First-principles data

| crystal | space group | theory | net magnetic moment [μB per atom] |
|---|---|---|---|
| AlCrSe3 | Cmc2_1, #36 | r²SCAN+rVV10 | 0.6 |
| tantalum(IV) selenide | R-3m, #166 | r²SCAN+rVV10 | 0.0 |
| Na3Tl3NiBr8 | R-3m | r²SCAN+U+rVV10 | 0.0 |
| Cs5IrO6 | C2/m, #12 | DFT-r2SCAN | 0.2 |
| ScPuO3 | Pnma, #62 | DFT-r2SCAN | 1.0 |
| V3TeI4Cl3 | Cm, #8 | r²SCAN+U+rVV10 | 0.5 |
| Y5Zn2Sb | I4/mcm | DFT-r2SCAN | 0.0 |
| ScFe4Sn | F-43m, #216 | DFT-r2SCAN | 1.7 |
| Mo2OCl8 | C2/m, #12 | r²SCAN+U+rVV10 | 0.2 |
| Mn3CoP2 | Pmc2_1, #26 | DFT-r2SCAN | 0.0 |
| C6H12CaCoO12 | C2/c, #15 | r²SCAN+U+rVV10 | 0.0 |
| Ca4Mn3RuSi4 | P-4m2, #115 | DFT-r2SCAN | 0.2 |
| MnGa2WO8 | Cmmm | r²SCAN+U | 0.0 |
| hilgardite-type Eu2B5O9Cl | - | DFT-r2SCAN | 0.8 |
| NiMn2Fe3(PO4)6 | P1 | r²SCAN+U | 0.4 |
| LiSrMnCl6 | C2, #5 | r²SCAN+U+rVV10 | 0.4 |